Simulation summary

Pm$_5$Re$_2$O$_{12}$ (C2/m) by r2SCAN meta-GGA => ΔE$_f$ -3.08 eV atom⁻¹
CsCrH$_4$ (C2/m) by r2SCAN meta-GGA => electron DOS effective mass 1.5 m_e, 300 K effective density of conduction-band states N$_C$ 4.6e+19 cm^-3, splitting between the lowest CB and the next like-spin CB 0.60 eV, hole eff. mass 4.5 m_e, hole DOS mass m$_{dh}$ 7.5 m_e, valence band effective density of states N$_v$ at 300 K 5.1e+20 cm^-3
AuGaS$_2$ (Pc) by r2SCAN meta-GGA => valence-band hole effective mass at an angle of 3° to c 0.45 m_e, hole effective mass at 3° from the a* axis 0.67 m_e, hole mass along the b-axis 6.9 m_e
Fe2(PO4)Cl (C2/c) by r2SCAN+U => average QTAIM atomic volume of Fe 10.4 Å^3, average QTAIM atomic volume of P 2.8 Å^3, average QTAIM atomic volume of O 14.7 Å^3, average QTAIM atomic volume of Cl 26.5 Å^3
LaYGe3 (Cmcm) by r2SCAN meta-GGA => ρ × λ (worst axis) 29.3 ×10⁻¹⁶ Ω m²
Cu2Al6O5(BO3)4 (Cm) by r2SCAN+U => number of 3d electrons per copper atom in filled states 9.2, occupied Cu 3d band center relative to the valence band maximum -3.04 eV, number of 3p electrons per aluminum atom in filled states 0.7, occupied Al 3p band center relative to the valence band maximum -4.72 eV, number of 2p electrons per boron atom in filled states 1.1, occupied B 2p band center relative to the valence band maximum -4.94 eV
SrPdIO$_6$ (C2) by r2SCAN meta-GGA => hole mass along the b-axis 13 m_e, hole effective mass at 8° from the a axis 29 m_e
ScZrAl2 (Amm2) by r2SCAN meta-GGA => number of 3d electrons per scandium atom in filled states 1.9, band center ε_3d − E$_F$ of occupied Sc states -1.29 eV, number of 4d electrons per zirconium atom in filled states 3.2, band center ε_4d − E$_F$ of occupied Zr states -1.52 eV, number of 3p electrons per aluminum atom in filled states 2.4, band center ε_3p − E$_F$ of occupied Al states -2.53 eV
Zn$_3$Al$_{24}$O$_{40}$ (Cm) by r2SCAN meta-GGA => bulk modulus 202 GPa
GdPdPtIn (P6$_3$mc) by r2SCAN meta-GGA => 450 nm reflectance 40 %, 550 nm reflectance 41 %, 633 nm reflectance 53 %, 650 nm reflectance 55 %
Sr$_2$BiF$_2$ (I4/mmm) by r2SCAN meta-GGA (remark: metallic, and in good metals electrons carry most of the heat) => Pugh's ductility index (B/G) 2.02, longitudinal acoustic velocity 3.62 km/s, sound velocity v$_T$ (shear mode) 1.98 km/s, average speed of sound 2.21 km/s, Debye characteristic temperature 228 K, minimal lattice thermal conductivity (k$_{min}$) 0.51 W/(m K)
C$_6$H$_{20}$CuN$_4$O$_6$ (P$\bar{1}$) by r2SCAN+rVV10 => number of 2p electrons per nitrogen atom in filled states 4.1, occupied N 2p band center relative to the valence band maximum -6.11 eV, number of 1s electrons per hydrogen atom in filled states 0.5, occupied H 1s band center relative to the valence band maximum -6.83 eV, number of 3d electrons per copper atom in filled states 9.3, occupied Cu 3d band center relative to the valence band maximum -2.19 eV
Bi2AlS4I (C2/m) by r2SCAN+rVV10 => abs(C$_Q$) for Al 9.55 MHz, highest pure quadrupole resonance frequency of aluminum 2.82 MHz, principal component of the electric field gradient at the iodine site 30.1 ×10²¹ V/m², η$_Q$(I) 0.71, abs(C$_Q$) for I 500 MHz, highest pure quadrupole resonance frequency of iodine 139 MHz
TiCo4Ge6 (I-42m) by r2SCAN meta-GGA => ⟨q$_{Bader}$⟩(Ti) 1.43 e, ⟨q$_{Bader}$⟩(Co) -0.40 e, ⟨q$_{Bader}$⟩(Ge) 0.03 e
AgZn$_3$Ga (Cmcm) by r2SCAN meta-GGA => hyperbolic bandwidth 0.00 eV, interband ε$_2$ averaged over 800–2500 nm 48
Ba$_2$Ca$_3$Rh$_2$ (C2/m) by r2SCAN meta-GGA => partial DOS of Ba 5d states at E$_F$ per eV and Ba atom 0.64, partial DOS of Ca 3d states at E$_F$ per eV and Ca atom 0.31, partial DOS of Rh 4d states at E$_F$ per eV and Rh atom 0.23
Rb$_3$Pu(PO$_4$)$_2$ (C2/m) by HSE06 hybrid DFT => calculated energy band gap 3.86 eV
CuC$_4$N$_{10}$H$_{10}$Br$_2$ (P$\bar{1}$) by r2SCAN+rVV10 shifted to the HSE06 gap => photon energy hν at the 1 per micron onset of direct absorption 3.21 eV, calculated optical absorption onset relative to E$_g$ 0.19 eV, photon energy hν at the 10 per micron onset of direct absorption 4.42 eV, α$_{dir}$(589 nm) 0.00 per μm, maximum theoretical PV efficiency for a 0.5-micrometer-thick absorber (direct absorption only) 1.4 %
W$_3$FeB$_4$ (Pmm2) by r2SCAN meta-GGA => mean atomic volume 9.9 A^3/atom
RbMnAuCl$_6$ (C2) by HSE06 hybrid DFT => maximum absolute local magnetic moment on Mn (atomic-sphere integration) 4.39 Bohr magnetons
Cd$_5$ZnO$_6$ (C2/m) by r2SCAN shifted to the HSE06 gap => static refractive index n(0) 2.26, high-frequency dielectric constant ε$_∞$ 5.09, refractive index at 589 nm 2.43, long-wavelength refractive-index anisotropy 0.003, optical anisotropy Δn (589 nm) 0.009, photon energy hν at the 1 per micron onset of direct absorption 2.42 eV
Ti13Bi3 (Amm2) by r2SCAN meta-GGA => number of 3d electrons per titanium atom in filled states 2.9, band center ε_3d − E$_F$ of occupied Ti states -1.19 eV, number of 6s electrons per bismuth atom in filled states 1.7, band center ε_6s − E$_F$ of occupied Bi states -11.86 eV, number of 6p electrons per bismuth atom in filled states 3.8, band center ε_6p − E$_F$ of occupied Bi states -3.69 eV
NbNi$_9$Si$_2$ (P4/mmm) by r2SCAN meta-GGA => 450 nm reflectance 58 %, 550 nm reflectance 62 %, 633 nm reflectance 63 %, 650 nm reflectance 64 %
TiCoRuSi (F-43m) by r2SCAN meta-GGA => ⟨q$_{Bader}$⟩(Ti) 1.42 e, ⟨q$_{Bader}$⟩(Co) -0.29 e, ⟨q$_{Bader}$⟩(Ru) -1.18 e, ⟨q$_{Bader}$⟩(Si) 0.06 e